Simulation summary

Q: What does GGA-PBEsol give for Ge2HgSn2Te5 (space group Imm2) (remark: without LO-TO splitting)?
A: The highest optical phonon frequency at Γ is 135 cm-1.

Q: What does PET-OMat-S (machine-learned potential) give for CuMgNiZn (space group F-43m) (at 10 GPa) (remark: without LO-TO splitting)?
A: The highest optical phonon frequency at Γ is 338 cm-1.

Task: estimate the PET-OMat-S (machine-learned potential) result for CuGe2LaNi (space group I-4m2) (remark: without LO-TO splitting).
Answer: highest optical phonon frequency at Γ 224 cm-1

Task: estimate the PET-OMAD-S (machine-learned potential) result for ScKTe2 (space group P-421m) (remark: without LO-TO splitting).
Answer: highest optical phonon frequency at Γ 271 cm-1